PET-MAD-S 1.6 (machine-learned potential) predicts that trigonal ordered HfSe1.5Te0.5 (P-3m1, no. 164) (P-3m1 chemical order, 25% hetero-pairs) (remark: doubtful: it includes the strain energy of another functional's geometry) has a configurational energy relative to the ordered P3m1 structure containing 25% unlike pairs of -0.593 meV per atom. vdW-DF-cx predicts that trigonal ordered Ga0.5Al0.5N (P3m1, no. 156) (P3m1 chemical order, 38% hetero-pairs) (remark: doubtful: it includes the strain energy of another functional's geometry) has a configurational energy relative to the ordered P3m1 structure containing 25% unlike pairs of 0.787 meV per atom. GGA-PBE gives hexagonal ordered Mg0.5Zn0.5Se (P63mc, no. 186) (P3m1 chemical order, 50% hetero-pairs) a configurational energy relative to the ordered P3m1 structure containing 25% unlike pairs of 4.075 meV per atom. PET-OMat-S (machine-learned potential) predicts that trigonal ordered In0.5Ga0.5N (P3m1, no. 156) (P3m1 chemical order, 38% hetero-pairs) has a configurational energy relative to the ordered P3m1 structure containing 25% unlike pairs of -0.278 meV per atom. RPBE gives trigonal ordered Sn0.5Si0.5C (P3m1, no. 156) (P3m1 chemical order, 12% hetero-pairs) (remark: doubtful: it includes the strain energy of another functional's geometry) a configurational energy relative to the ordered P3m1 structure containing 25% unlike pairs of 5.635 meV per atom. PET-MAD-S 1.6 (machine-learned potential) predicts that trigonal ordered In0.5Ga0.5P (P3m1, no. 156) (P3m1 chemical order, 50% hetero-pairs) has a configurational energy relative to the ordered P3m1 structure containing 25% unlike pairs of 0.725 meV per atom. PET-MAD-S 1.6 (machine-learned potential) predicts that MoSiC2 (P63mc) (P3m1 order with 50% unlike pairs) has a configurational energy relative to the ordered P3m1 structure containing 25% unlike pairs of 117.0 meV per atom. MACE-MPA-0+D3(BJ) (machine-learned potential) predicts that trigonal ordered InTe0.5Se0.25S0.25 (P3m1, no. 156) (P3m1 chemical order, 0% hetero-pairs) has a configurational energy relative to the ordered P3m1 structure containing 25% unlike pairs of 2.996 meV per atom.